| Compound | Symmetry | Functional | Result |
|---|---|---|---|
| La2IrGaSb | P4/mmm | PBEsol | formation energy -0.75 eV per atom |
| LuH2Se2Cl | P2_1/m | r²SCAN | volume 20.4 Å³ per atom |